Computed values

According to PET-OMat-S (machine-learned potential), Pb₂CdSTe₂ [P3̄m1, #164] has a Voigt–Reuss–Hill shear modulus of 14.69 GPa, an isotropic Young's modulus in the Voigt–Reuss–Hill (VRH) scheme of 39.61 GPa, a second-order elastic constant C11 of 63.12 GPa, a second-order elastic constant C12 of 35.91 GPa, a second-order elastic constant C13 of 33.33 GPa and a second-order elastic constant C33 of 60.67 GPa.
At the PET-OMat-S (machine-learned potential) level, ordered KI₀.₂₅Cl₀.₂₅Br₀.₅ [I4̄, #82] shows a Voigt–Reuss–Hill shear modulus of 1.32 GPa, an isotropic Young's modulus in the Voigt–Reuss–Hill (VRH) scheme of 3.78 GPa, a second-order elastic constant C11 of 10.48 GPa, a second-order elastic constant C12 of 8.71 GPa, a second-order elastic constant C13 of 8.21 GPa and a second-order elastic constant C33 of 8.19 GPa.